Calculated properties

Task: estimate the OFR2 result for Ti4PbCaBa2O12 (Fmm2, #42) (remark: doubtful: it includes the strain energy of another functional's geometry).
Answer: energy of mixing from BaPbTi2O6 and BaCaTi2O6 in the Pmm2 structure 0.935 meV/atom